Compound, Symmetry, Theory, Result
Ba4ZnAl3, Pmm2, r2SCAN, calculated band gap 0.00 eV
MnBr2·2H2O, C2/m, r2SCAN+U+rVV10 shifted to the HSE06 gap, refractive index at long wavelengths 1.74; electronic permittivity 3.03; refractive index at 589 nm 1.77; birefringence at long wavelengths 0.117; birefringence at 589 nm 0.127; Abbe number 36
Na2MgCdF6, P21/c, r2SCAN, hole mass (along b) 11 m_e; hole mass (at 10° from the normal to the ab plane) 13 m_e; hole mass (at 10° from a) 49 m_e
CaLaTe2, P4/mmm, r2SCAN+rVV10, states at the Fermi level 0.37 per eV per atom
CuZrNS, R-3m, r2SCAN, gap slope with pressure 21.5 meV/GPa; calculated gap slope with log volume -3.14 eV; calculated least direct gap slope with log volume -4.47 eV; hydrostatic bulk modulus 146 GPa
HfZrPd, P4/nmm, r2SCAN, quadrupole coupling size (Zr) 12.7 MHz; highest NQR line (Zr) 3.82 MHz; field gradient Vzz (Pd) -6.37 ×10²¹ V/m²; field gradient's asymmetry (Pd) 0.00; quadrupole coupling size (Pd) 102 MHz; highest NQR line (Pd) 30.5 MHz
La2MgInN, P4/mmm, r2SCAN, reflectance (450 nm) 47 %; reflectance (550 nm) 49 %; reflectance (633 nm) 52 %; reflectance (650 nm) 51 %
RbKCdH4, Cmcm, HSE06, calculated least direct gap 4.20 eV; calculated band gap with spin-orbit coupling 4.01 eV
SrY5, Cm, r2SCAN, resistivity times mean free path along worst axis 105 ×10⁻¹⁶ Ω m²
LaCu2AlGe, P4/nmm, r2SCAN, mean interband ε2 from 800 to 2500 nm 26
LiBi2PtO6, P21/c, HSE06, calculated band gap 0.00 eV
Zr2Mo2C3, C2/m, r2SCAN, "electrons per atom (filled shells, Zr 4d) 2.9; electrons per atom (filled shells, Mo 4d) 5.0; band centre from the Fermi level (filled shells, Mo 4d) -3.35 eV; electrons per atom (filled shells, C 2p) 3.2; band centre from the Fermi level (filled shells, C 2p) -4.16 eV"